Compound, Symmetry, Functional, Result
hexagonal Zr3GaC2, P6_3/mmc, DFT (r2SCAN), bare conduction-electron plasma energy Ep 3.70 eV; lowest unscreened intraband plasma energy over electric-field directions 1.87 eV; percentage of solar radiation absorbed by an opaque slab 49 %; luminous transmittance T_lum for a 10 nm thin film 26 %; average interband ε₂ between 800 and 2500 nm 23
cubic Ba4GaNb3O12, Im-3m, DFT (r2SCAN), bare conduction-electron plasma energy Ep 1.92 eV; lowest plasmon energy 0.62 eV; width of the transparent window on the high-energy side of the plasmon 0.07 eV; percentage of solar radiation absorbed by an opaque slab 80 %; luminous transmittance T_lum for a 10 nm thin film 96 %; average interband ε₂ between 800 and 2500 nm 4.6